{"compound": "ordered Hf₀.₅Zr₀.₅O₂", "space_group": "Pmmn, orthorhombic", "method": "LDA", "ΔEf [eV per atom]": -3.90}
{"compound": "Fe₂PdPt₃Ni₂", "space_group": "Pmmm, orthorhombic", "method": "PBEsol", "density of electronic states g(E) within roughly 0.2 eV on either side of the Fermi level [states/eV per atom]": 0.860, "degree of spin polarisation around EF [%]": -54.08, "largest atomic spin magnetic moment [μB]": 3.090}
{"compound": "In₂GaAlO₆", "space_group": "R3, rhombohedral", "system": "-2.4% uniaxial strain along [1-100]", "method": "MACE-MPA-0 (machine-learned potential)", "cell volume per atom [Å3/atom]": 10.9}
{"compound": "hexagonal WC", "space_group": "P-6m2", "system": "at 12 GPa", "measured": "WC (P-6m2) at ambient pressure: band gap = 0 eV (a metal, no gap)", "method": "BLYP", "theoretical bandgap [eV]": 0.00}